As measured, AlAs (phase not stated) has a smallest direct gap of 3.05 eV (4 K). Calculations on wurtzite AlAs in P63mc with rSCAN yield a calculated E_g (direct) of 2.255 eV.

With PET-OMat-S+D3(BJ) (machine-learned potential), we obtain for an isolated sheet of SbBiSeTe2 in #160 (thickness 1 layer) an energy of cleavage of 0.39 J/m².

With PBEsol, we obtain for neutral Pt on the Si site (Pt_Si) in alpha-Pt2Si (Si-rich environment, 24 atoms per supercell) a formation enthalpy of 5.00 eV.

Calculations on SnMn2W(110) surface in #225 (film thickness 8.6 Å) with PBE (remark: doubtful) yield an average nearest-neighbor distance ⟨d_NN⟩ of 2.489 Å, a distance between the top and bottom atomic planes of the slab of 7.329 Å and a shortest interatomic distance of 2.433 Å.